Computed values

Compound, Case, Method, Remark, Highest zone-center phonon frequency [cm-1]
SnS, "sheet, +3.2% uniaxial strain along a shortest lattice vector, other dimensions held", PET-OMat-S (machine-learned potential), without LO-TO splitting, 298